Calculated properties

When Ca5Zn4Ge in P4/mmm is calculated with r²SCAN, the enthalpy of formation is -0.30 eV per atom.

We ran r²SCAN on CdGeIrO$_6$ in P-31c and found that its enthalpy of formation is -1.21 eV per atom.

When K2CaThS4 in P2/m is calculated with r²SCAN+rVV10, the enthalpy of formation is -2.10 eV per atom.

We ran r²SCAN on FePt$_3$Sb$_8$ in P2/m and found that its enthalpy of formation is -0.37 eV per atom.

We ran r²SCAN on PuOs2 in P63/mmc and found that its enthalpy of formation is -0.20 eV per atom.

When Rb$_2$CaV$_2$O$_7$ in P2$_1$/c is calculated with r²SCAN, the enthalpy of formation is -2.74 eV per atom.

We ran r²SCAN on CaGe$_3$Se$_4$ in Pm and found that its enthalpy of formation is -0.69 eV per atom.

We ran r²SCAN on MgAg$_{12}$Al$_6$ in R-3 and found that its enthalpy of formation is -0.05 eV per atom.

We ran r²SCAN on Na4MgGe2Se6 in C2 and found that its enthalpy of formation is -1.05 eV per atom.

When DyRhIn$_5$ in P4/mmm is calculated with r²SCAN, the enthalpy of formation is -0.55 eV per atom.

When SrZnGaAl$_2$ in Imm2 is calculated with r²SCAN, the enthalpy of formation is -0.36 eV per atom.

When Li$_3$Tl$_3$CaI$_8$ in R-3m is calculated with r²SCAN+rVV10, the enthalpy of formation is -1.18 eV per atom.

We ran r²SCAN on Ca2ScPt3Si4 in P-4m2 and found that its enthalpy of formation is -0.94 eV per atom.

We ran r²SCAN on Rb2Cr2NpS6 in C2/m and found that its enthalpy of formation is -1.46 eV per atom.

When Mg$_2$Ru$_2$Ga in P4/mbm is calculated with r²SCAN, the enthalpy of formation is -0.16 eV per atom.

When Cs$_2$NaSbS$_4$ in Fddd is calculated with r²SCAN+rVV10, the enthalpy of formation is -0.99 eV per atom.